Simulation summary

crystal; symmetry; case; theory; volume [Å³ per atom]
Al5InP2As4; P3m1; -; PBEsol; 22.9
Si6CSn4Ge; P1; biaxial ε_∥ = -1.5%, (010) plane; LDA; 21.0